First-principles data

We ran r2SCAN on the (10-10) surface of PtNi5 (P-3m1) (6.6 Å film) and found that its mean distance to the nearest neighbour is 2.414 Å, its distance between the film's outermost nuclei is 5.573 Å and its shortest distance between two atoms is 2.378 Å.

When Br1 F2 K3(100) (Immm) (12.8 Å thick) is calculated with HSE06, the mean distance to the nearest neighbour is 2.672 Å, the distance between the film's outermost nuclei is 11.14 Å and the shortest distance between two atoms is 2.493 Å.

When Ge1 Ni3 Se4(100) (I-42m) (13.4 Å thick) is calculated with r2SCAN, the mean distance to the nearest neighbour is 2.302 Å, the distance between the film's outermost nuclei is 12.98 Å and the shortest distance between two atoms is 2.256 Å.

We ran r2SCAN on Ge2 La1 Li1(001) (Pnma) (21.5 Å thick) and found that its mean distance to the nearest neighbour is 2.703 Å, its distance between the film's outermost nuclei is 20.50 Å and its shortest distance between two atoms is 2.529 Å.

We ran r2SCAN on Hg1 S2 Tl4(100) (P-1) (7.8 Å thick) and found that its mean distance to the nearest neighbour is 2.867 Å, its distance between the film's outermost nuclei is 6.420 Å and its shortest distance between two atoms is 2.756 Å.

When the (100) surface of PdAuAgIn (I-4m2) (10.4 Å film) is calculated with r2SCAN, the mean distance to the nearest neighbour is 2.809 Å, the distance between the film's outermost nuclei is 8.845 Å and the shortest distance between two atoms is 2.756 Å.

When As2 In5 N2 Sb1(11-20) (R3m) (6.0 Å thick) is calculated with r2SCAN, the mean distance to the nearest neighbour is 2.349 Å, the distance between the film's outermost nuclei is 5.321 Å and the shortest distance between two atoms is 2.081 Å.

We ran r2SCAN on Ca2 Cu3 Ge1(10-10) (P63/mmc) (9.2 Å thick) and found that its mean distance to the nearest neighbour is 2.649 Å, its distance between the film's outermost nuclei is 8.067 Å and its shortest distance between two atoms is 2.446 Å.